Calculated properties

Si incorporated on the As sublattice in La₄Ge₂As (space group I-42d) (1/4 substitution) was studied in HSE06, where its substitution energy equals 1.73 eV.
Ni substituting for Pd in Y3Ir2Pd (space group C2/m) (1 in 4) was studied in optB88-vdW (remark: doubtful: it includes the strain energy of another functional's geometry), where its substitution energy equals 1.09 eV.
Zn incorporated on the Mn sublattice (site 2 of 3) in Mn₄CrO₈ (space group C2/m) (1/8 substitution) was studied in HSE06 (remark: not the ground state; doubtful: it includes the strain energy of another functional's geometry), where its substitution energy equals 1.05 eV.
Within r²SCAN, Zn substituting for Co in Co4PdSe8 (space group I-4m2) (1 in 8) is found to have a substitution energy of 0.49 eV.
Within SG4, Sb incorporated on the Ge sublattice in Hf₂Ge (space group I4/mcm) (1/8 substitution) is found to have a substitution energy of 0.88 eV.
Within r²SCAN, Ag incorporated on the Rh sublattice (next to 8 In and 6 Rh) in Rh₅AuIn₄ (space group P4/mmm) (1/20 substitution) is found to have a substitution energy of 1.27 eV.
Al incorporated on the Si sublattice in KEuSiS₄ (space group P2₁/m) (1/4 substitution) was studied in PBEsol, where its substitution energy equals -0.06 eV.
Within r²SCAN, B incorporated on the C sublattice (next to 3 Hf and 3 Zr) in Hf₂Zr₂C₃ (space group P-1) (1/12 substitution) is found to have a substitution energy of 1.22 eV.
Within PBEsol, F incorporated on the O sublattice (site 2 of 3) in kagome-staircase nickel orthovanadate (1/16 substitution) is found to have a substitution energy of -0.18 eV.
C incorporated on the B sublattice in ZrCo₂BSi (space group I4mm) (1/5 substitution) was studied in r²SCAN, where its substitution energy equals 1.33 eV.
Within r²SCAN, Ge incorporated on the Sb sublattice (site 2 of 2) in GaAl₃P₂Sb₂ (space group Cm) (1/12 substitution) is found to have a substitution energy of 0.76 eV.
Within MACE-MPA-0 (machine-learned potential), Si incorporated on the Ge sublattice (site 1 of 2) in UCo₂Ge₂ (space group Cmmm) (1/12 substitution) is found to have a substitution energy of -0.66 eV.